Computed values

compound, space group, case, functional, magnetic moment [μB per atom]
FeCoNi2, "I4/mmm, No. 139", -2.4% biaxial strain in the (001) plane, AM05, 1.4